According to ωB97X-D3(BJ), the gas-phase ligand exchange Rh(acac)(cod) + Al(CH3)2Cl → Rh(cod)Cl + Al(acac)(CH3)2 (acac: acetylacetonate, cod: 1,5-cyclooctadiene) has a new Rh–Cl bond length in the first product of 2.27 Å, a Rh–Cl Mayer bond order in the first product (new bond) of 0.83, a charge on Rh in the first product from Hirshfeld population analysis of 0.36 e, an Al-O bond length in the second product (bond formed by the reaction) of 1.85 Å, a MBO of the newly formed Al–O bond in product 2 of 1.34 and a Hirshfeld charge of the aluminum atom in the second product of 0.50 e.